Calculated properties

orthorhombic Ti3VIr2 in Pmmm | r2SCAN | magnetic moment 0.00 μB/atom
tetragonal MoNi4Pd3 in I4/mmm | r2SCAN | magnetic moment 0.00 μB/atom
Li4Mn3O7 in P-1 | r2SCAN+U | magnetic moment 0.21 μB/atom
cubic Nb6PdGa in Pm-3 | r2SCAN | magnetic moment 0.21 μB/atom
cubic Fr2KZnF6 in Fm-3m | r2SCAN | magnetic moment 0.10 μB/atom
orthorhombic Y2Co2Al in Immm | r2SCAN | magnetic moment 0.46 μB/atom
hexagonal Gd3PdAl3Ge2 in P-62m | r2SCAN | magnetic moment 0.00 μB/atom
Mn6AlGe in P4/mmm | r2SCAN | magnetic moment 0.03 μB/atom
monoclinic Cu3In2(PO4)4 in P21/c | r2SCAN+U | magnetic moment 0.00 μB/atom
orthorhombic Cu(SO2)2(PF6)2 in Fdd2 | r2SCAN | magnetic moment 0.05 μB/atom
tetragonal Cr4Ni15Ga in P4/mmm | r2SCAN | magnetic moment 0.39 μB/atom
Cu2CdMnS4 in I-42m | r2SCAN | magnetic moment 0.38 μB/atom
orthorhombic EuNi2Ga3 in Cmcm | r2SCAN | magnetic moment 0.00 μB/atom
rhombohedral Cs2Zn3NpF12 in R-3m | r2SCAN | magnetic moment 0.17 μB/atom
tetragonal CrPd12Ag3 in P4/mmm | r2SCAN | magnetic moment 0.00 μB/atom
tetragonal Eu5Si3 in I4/mcm | r2SCAN | magnetic moment 4.40 μB/atom